Computed values

[hybrid DFT (HSE06)] Ir₄Cu₃O₁₂ [Im3̄, #204]: mean density of states in a window of roughly ±0.4 eV centred on EF = 0.387 states/eV per atom
[hybrid DFT (HSE06)] Ba₂Ag₂NiO₂Se₂ [I4/mmm, #139], sulfur at the selenium position, 1 in 8 (remark: doubtful: the cells may be in different spin or electronic states, so their differences needn't come from the stated change): total spin magnetic moment of the cell = 6 μ_B
[DFT-PBEsol] Ta₂NbAsP₂ [Amm2, #38], (010) surface plane, 10.0 Å film: surface energy σ = 2.85 J/m^2
[hybrid DFT (HSE06)] YAu2In, (11-20) film, about 9 Å thick (on the ordered crystal's own axes), with Cu for the outermost Au: calculated bandgap = 0.00 eV
[DFT (r2SCAN)] A15 V₃Pd, silicon at the palladium position, 12.5% Si: mean density of states in a window of roughly ±0.4 eV centred on EF = 1.089 states/eV per atom
[DFT (r2SCAN)] AgAl₄ [I4/mmm, #139] (remark: doubtful): mean density of states in a window of roughly ±0.4 eV centred on EF = 0.318 states/eV per atom
[DFT (r2SCAN)] U₂W [I4/mmm, #139], (100) surface plane, 5.1 Å film: mean nearest-neighbour distance = 2.719 Å, film thickness t from the outermost nuclear positions = 3.161 Å, shortest interatomic distance = 2.681 Å
[HISS] ScCuOS [P4/nmm, #129], (100) surface plane, 10.8 Å film (remark: doubtful: the cells may differ in a second way, such as a distortion that only some of them made, so their differences needn't come from the stated change): calculated bandgap = 3.05 eV
[DFT-PBEsol] Ag₁₁CuSn₃Sb [Pmm2, #25], neutral tin vacancy (next to 12 Ag), 32-atom cell, from the pure elements: defect formation energy = 1.41 eV
[hybrid DFT (HSE06)] CaAu₂Ge₂ [I4/mmm, #139], neutral calcium-on-gold antisite, 25-atom cell: mean density of states in a window of roughly ±0.4 eV centred on EF = 0.248 states/eV per atom
[hybrid DFT (HSE06)] PtPd₃Ag₂, (001) film, about 8 Å thick (on the ordered crystal's own axes), with Au for the outermost Ag: calculated bandgap = 0.00 eV
[DFT (r2SCAN)] Cd₄HgZnS₆ [P3m1, #156], neutral cadmium vacancy (site 4 of 4), 36-atom cell, from the pure elements: defect formation energy = 4.29 eV